PbRhSm (P$\bar{6}$2m) was studied in r2SCAN, where its ρ$_{calc}$ equals 11.32 g cm⁻³, its energy relative to the most stable decomposition products equals -92 meV atom⁻¹ and its N(E$_F$) equals 0.61 per eV per atom.